First-principles data

C6H5NO2S3 (P21/c)
functional: r²SCAN+rVV10
electron mass (along b): 9.6 m_e
electron mass (along c): 9.8 m_e
electron mass (normal to the bc plane): 32 m_e